Calculations on the reaction [C4H9O3P]H* + RuCp2 → [C4H9O3P]Ru(C5H5)* + CpH (RuCp2 = bis(cyclopentadienyl)ruthenium) at a full inhibitor layer of butylphosphonic acid (bound by BuPO3H2 + OH* → PC4H10O3* + H2O; 3.4 per nm²), less one molecule per cell, on a-SiO₂ with an OH site density of 4.1 sites/nm² (A = 1.45 nm², P = 10 Pa) with transition-state theory on HSE06-D3(BJ)//r2SCAN+rVV10 (remark: not checked against measurements; one patch of a glass that a learned potential made; the slab has a lower form; with estimated vibrations) yield a Arrhenius activation energy of the reaction from the adsorbed state (250 °C) of 2.30 eV, a log10 of the rate constant of the reaction from the adsorbed state in s⁻¹ (250 °C) of -10.6, a log10 of the reverse rate constant in s⁻¹ (250 °C) of 2.2, a Arrhenius activation energy of desorption of the gaseous product (250 °C) of 1.41 eV, a log10 of the rate constant of desorption of the gaseous product in s⁻¹ (250 °C) of 4.4 and a log10 of the reaction probability per collision (250 °C) of -18.5. Calculations on the reaction [C2H2O2]H* + RuO4 → [C2H2O2]ORuO2(OH)* at a full inhibitor layer of acetic acid (bound by AcOH → C2H3O2* + ½ H2; 6.7 per nm²) on bare Cu(111) slab (A = 1.48 nm², P = 10 Pa) with transition-state theory on rev-vdW-DF2//r2SCAN+rVV10 (remark: not checked against measurements; from a constrained structure, not a true saddle; the adsorbed precursor is ionized, so this holds only at about one per cell; with estimated vibrations) yield a Arrhenius activation energy of the reaction from the adsorbed state (250 °C) of 0.31 eV, a log10 of the rate constant of the reaction from the adsorbed state in s⁻¹ (250 °C) of 8.5 and a log10 of the forward rate per site in s⁻¹, ignoring the reverse reaction (250 °C) of 3.2. Calculations on the reaction Ru(tmm)(CO)3 → Ru(tmm)(CO)2* + CO* (Ru(tmm)(CO)3 = tricarbonyl(trimethylenemethane)ruthenium) at a full inhibitor layer of 1-hexyne (bound by BuCCH → C6H9* + ½ H2; 6.3 per nm²) on bare Ru(0001) slab (A = 1.57 nm², P = 10 Pa) with transition-state theory on optB88-vdW//r2SCAN+rVV10 (remark: not checked against measurements; from a constrained structure, not a true saddle; with estimated vibrations) yield a Arrhenius activation energy of the reaction from the adsorbed state (250 °C) of 7.78 eV, a log10 of the rate constant of the reaction from the adsorbed state in s⁻¹ (250 °C) of -62.5 and a log10 of the reaction probability per collision (250 °C) of -76.3. Calculations on the reaction RuCp2 → C10H9Ru* + H* (by C-H scission, on the surface's metal atoms; RuCp2 = bis(cyclopentadienyl)ruthenium) at a full inhibitor layer of 3-hexyne (bound by hexyne → C6H9* + ½ H2; 2.8 per nm²) on clean TiN(100) surface (A = 1.78 nm², P = 10 Pa) with transition-state theory on rev-vdW-DF2//r2SCAN+rVV10 (remark: not checked against measurements; a higher saddle may lie on the way; an unconfirmed saddle; its electronic state is in doubt; with estimated vibrations) yield a Arrhenius activation energy of the reaction from the adsorbed state (250 °C) of 2.83 eV and a log10 of the rate constant of the reaction from the adsorbed state in s⁻¹ (250 °C) of -14.5. With transition-state theory on rev-vdW-DF2//r2SCAN+rVV10, we obtain for the reaction O-H* + GeCl4 → O-GeCl3* + HCl on amorphous Al2O3 with 7.2 OH per nm² (1.11 nm² cell, gas at 10 Pa) (remark: this method missed its lab check on sticking probabilities; includes a surface proton's move; one patch of a glass that a learned potential made; the slab has a lower form) a Arrhenius activation energy of the reaction from the adsorbed state (250 °C) of 0.13 eV and a log10 of the rate constant of the reaction from the adsorbed state in s⁻¹ (250 °C) of 11.2. With transition-state theory on HSE06-D3(BJ)//r2SCAN+rVV10, we obtain for the reaction N-H* + BuCHCH2 → N-(BuCHCH2·H)* (BuCHCH2 = 1-hexene) on amorphous Si3N4 with 4.3 NH2 and 4.3 NH per nm² (1.16 nm² cell, gas at 10 Pa) (remark: r2SCAN+rVV10 missed its lab check on sticking probabilities; its edge-sharing tetrahedra may be unusually reactive; one patch of a glass that a learned potential made; the slab has a lower form) a Arrhenius activation energy of the reaction from the adsorbed state (250 °C) of 2.17 eV, a log10 of the rate constant of the reaction from the adsorbed state in s⁻¹ (250 °C) of -10.5, a log10 of the reverse rate constant in s⁻¹ (250 °C) of -11.4 and a log10 of the reaction probability per collision (250 °C) of -20.7. With transition-state theory on optB88-vdW//r2SCAN+rVV10, we obtain for the reaction OH* + BuNH2 → C4H10N* + H2O (BuNH2 = butylamine) on a-HfO₂ with an OH site density of 6.7 sites/nm² (A = 1.19 nm², P = 10 Pa) (remark: r2SCAN+rVV10 missed its lab check on sticking probabilities; one patch of a glass that a learned potential made) a Arrhenius activation energy of the reaction from the adsorbed state (250 °C) of 1.16 eV, a log10 of the rate constant of the reaction from the adsorbed state in s⁻¹ (250 °C) of 1.6, a log10 of the reverse rate constant in s⁻¹ (250 °C) of 11.3 and a log10 of the reaction probability per collision (250 °C) of -5.4. With transition-state theory on optB88-vdW//r2SCAN+rVV10, we obtain for the reaction BuSH → SBu* + H* (by S-H scission; BuSH = butanethiol) on bare Mo(110) slab (A = 1.12 nm², P = 10 Pa) (remark: r2SCAN+rVV10 missed its lab check on sticking probabilities) a Arrhenius activation energy of the reaction from the adsorbed state (250 °C) of 0.15 eV, a log10 of the rate constant of the reaction from the adsorbed state in s⁻¹ (250 °C) of 10.9, a log10 of the reverse rate constant in s⁻¹ (250 °C) of -4.7 and a log10 of the reaction probability per collision (250 °C) of 0.0. Calculations on the reaction [C7H5O]* + MoCl5 → Cl* + [C7H5O]MoCl4* at a full inhibitor layer of benzaldehyde (bound by benzaldehyde → C7H5O* + ½ H2; 2.0 per nm²) on bare W(110) slab (A = 1.48 nm², P = 10 Pa) with transition-state theory on rev-vdW-DF2//r2SCAN+rVV10 (remark: not checked against measurements; with estimated vibrations) yield a Arrhenius activation energy of the reaction from the adsorbed state (400 °C) of 1.05 eV, a log10 of the rate constant of the reaction from the adsorbed state in s⁻¹ (400 °C) of 5.3, a log10 of the reverse rate constant in s⁻¹ (400 °C) of 3.8 and a log10 of the forward rate per site in s⁻¹, ignoring the reverse reaction (400 °C) of 3.4.